trigonal LiBaScBr<sub>6</sub> [P-31c]
functional: r2SCAN+rVV10
mean atomic volume: 31.9 Å³ per atom

triclinic Cu<sub>7</sub>Zn<sub>4</sub>Ge [P-1]
functional: DFT (r2SCAN)
mean atomic volume: 12.4 Å³ per atom